First-principles data

Calculations on Zn₂SnGeO₆ in R3, no. 146 with revPBE+D3(BJ) (remark: doubtful) yield a hole effective mass (harmonic mean over directions) of 2.667 m_0.